## the reactant complex of the gas-phase reaction MoF6 + Si(NH2)(OSiH3)3 → Mo(NHSi(OSiH3)3)F5 + HF, singlet; second reactant: a molecular model of an amino group on oxide; surface modeled: silicon oxynitride
PW6B95-D3(BJ)//ωB97X-D3(BJ) results
remark: not checked against measurements
enthalpy at 298 K relative to the separated reactants: -54.2 kJ/mol

## the reactant complex of the gas-phase ligand exchange MoOCl3 + AlH(CH3)2 → MoH(O)Cl2 + Al(CH3)2Cl, doublet
r²SCAN-D4//ωB97X-D3(BJ) results
remark: not checked against measurements
enthalpy at 298 K relative to the separated reactants: -137.8 kJ/mol

## intermediate of the gas-phase insertion Co(tmeda)Cl2 + SiH2 → Co(SiH2Cl)(tmeda)Cl, quartet, with both the old and the new bonds, off the path; tmeda: tetramethylethylenediamine
ωB97M-V//ωB97X-D3(BJ) results
remark: not checked against measurements
enthalpy at 298 K relative to the separated reactants: -100.2 kJ/mol

## reactant complex of the gas-phase reaction HfCpCl3 + HOSiH2OSiH2OH → Hf(OSiH2OSiH2OH)CpCl2 + HCl, singlet; path: proton relay through the neighboring OH; second reactant: a molecular model of a pair of neighbouring silanols; surface modeled: silica
ωB97M-V//ωB97X-D3(BJ) results
remark: not checked against measurements
enthalpy at 298 K relative to the separated reactants: -96.1 kJ/mol

## an intermediate of the gas-phase reaction HfCpCl3 + SiH3OSiOSiH3 → Hf(SiCl(OSiH3)2)CpCl2, singlet, with both the old and the new bonds; second reactant: a molecular model of a twofold Si, which is a silylene; surface modeled: silica
PBE0-D3(BJ)//ωB97X-D3(BJ) results
remark: not checked against measurements
enthalpy at 298 K relative to the separated reactants: -72.5 kJ/mol

## reactant complex of the gas-phase oxidative addition Ru(tmm)(CO)2 + CH4 → RuH(CH3)(tmm)(CO)2, singlet; tmm: trimethylenemethane
PBE0-D3(BJ)//ωB97X-D3(BJ) results
remark: not checked against measurements
enthalpy at 298 K relative to the separated reactants: -34.9 kJ/mol

## intermediate of the gas-phase ligand exchange IrCp(CO)2 + AlCl3 → IrCl(CO)2 + AlCpCl2, singlet, with both the old and the new bonds
PW6B95-D3(BJ)//ωB97X-D3(BJ) results
remark: not checked against measurements
enthalpy at 298 K relative to the separated reactants: -19.6 kJ/mol

## post-reaction complex for the gas-phase ligand metathesis MoBr4 + AlH3 → MoHBr3 + AlH2Br, triplet
PW6B95-D3(BJ)//ωB97X-D3(BJ) results
remark: not checked against measurements
enthalpy at 298 K relative to the separated reactants: -152.7 kJ/mol

## post-reaction complex of the silylation InCl3 + SiH4 → In(SiH3)Cl2 + HCl in the gas phase, singlet
PW6B95-D3(BJ)//ωB97X-D3(BJ) results
remark: not checked against measurements
enthalpy at 298 K relative to the separated reactants: 25.7 kJ/mol

## product complex of the gas-phase protolysis RhCp(CO)2 + HI → RhI(CO)2 + CpH, singlet
r²SCAN-D4//ωB97X-D3(BJ) results
remark: not checked against measurements
enthalpy at 298 K relative to the separated reactants: -46.3 kJ/mol

## reactant complex of the gas-phase oxidative addition Rh(acac)(CO) + NH3 → RhH(acac)(NH2)(CO), singlet; acac: acetylacetonate
PW6B95-D3(BJ)//ωB97X-D3(BJ) results
remark: not checked against measurements
enthalpy at 298 K relative to the separated reactants: -152.9 kJ/mol

## an intermediate of the gas-phase ligand exchange GaF3 + AlCl3 → GaClF2 + AlCl2F, singlet, with both the old and the new bonds
PBE0-D3(BJ)//ωB97X-D3(BJ) results
remark: not checked against measurements
enthalpy at 298 K relative to the separated reactants: -181.8 kJ/mol